Simulation summary

With r²SCAN, we obtain for BaSrGeO₄ (P2₁/m) (remark: has imaginary modes) a most negative vibrational frequency of the lattice of -39 cm-1, a phonon cut-off frequency ν_max of 785 cm-1 and a highest zone-centre LO frequency of 785 cm-1.